Formula	Case	Functional	Remark	Surface stress along the cell's 4.75 Å edge (positive if tensile) [N/m]	Surface stress perpendicular to the cell's 4.75 Å edge (positive if tensile) [N/m]	Magnitude of the shear surface stress along the cell's 4.75 Å edge [N/m]
unsupported 13-cation-layer slab model of the (10-10) surface of α-Al2O3 (corundum, R-3c)	4.8 x 4.8 x 13.0 Å reference cell for hkl, uncovered surfaces	r2SCAN+rVV10	not checked against measurements	3.03	4.83	0.00
free-standing (001)-cut membrane of rutile-structured SnO2 (P42/mnm) comprising 5 cationic layers	clean surface	r2SCAN+rVV10	not checked against measurements	2.75	2.74	3.89